Crystal  Symmetry  Method  Remark  Energy of mixing from SrCaAg6 and SrCaMg6 in the Pmm2 structure [meV/atom]
monoclinic SrCaMg$_5$Ag  Pm  MS1  doubtful: it includes the strain energy of another functional's geometry  -55.08